Simulation summary

According to r²SCAN, Cu4ZrS4 (I-42m, #121) has a shear modulus G of 28 GPa and a Young's modulus E of 74 GPa.

According to r²SCAN, Co3H (P63/mmc, #194) has a V/N of 8.4 A^3/atom.

According to r²SCAN, V_Hf^0 in Ca4Hf4O11 (Pm, #6) has a net magnetic moment of the vacancy supercell relative to the pristine supercell of 0.00 Bohr magnetons.

According to r²SCAN, the (101) surface of Sc5SiSe5 (C2/m) has a work function φ of 3.87 eV.